Task: estimate the r2SCAN result for ScSbO4 (P2/c, #13).
Answer: modulus of rigidity 90 GPa and Young's modulus E 232 GPa

Q: What does r2SCAN give for CeCu4Al2 (I4/mmm, #139)?
A: The modulus of rigidity is 54 GPa and the Young's modulus E is 139 GPa.

Q: What does r2SCAN give for Sr2Pt7Al12 (P-6, #174)?
A: The modulus of rigidity is 48 GPa and the Young's modulus E is 129 GPa.

Q: What does r²SCAN+rVV10 give for RaTiO3 (R3m)?
A: The modulus of rigidity is 40 GPa and the Young's modulus E is 107 GPa.